PBEsol+D3(BJ) run on cubic Li₃Sb, ε_[111] = -2.25%, uniaxial finished: energy relative to the unstrained cell = 3.216 meV/atom, uniaxial stress, positive in tension = -2.927 GPa
GFN1-xTB (tight binding) run on Ti in P6/mmm, #191, ε_[11̄00] = +1%, uniaxial finished: energy relative to the unstrained cell = 1.177 meV/atom, uniaxial stress, positive in tension = 1.513 GPa
PET-OMAD-S (machine-learned potential) run on LiNO₃ in R3̄c, #167, under biaxial strain of +0.8% in the (0001) plane finished: energy relative to the unstrained cell = 0.478 meV/atom, mean in-plane stress, positive in tension = 0.982 GPa
TPSS run on ordered Ga₀.₅Al₀.₅P₀.₅Sb₀.₅ in Pmm2, #25, -3.6% uniaxial deformation along [010], cell otherwise fixed finished: energy relative to the unstrained cell = 13.50 meV/atom, uniaxial stress, positive in tension = -4.931 GPa